Crystal  Case  Theory  Remark  Stable charge across the gap of GaN [e]
V_N–O complex near the SiO₂/polar GaN interface  5.9 Å into the GaN from its (000-1) nitrogen-face interface with SiO₂ (interface 2)  HISS  one site in one model; shallow levels aren't counted  1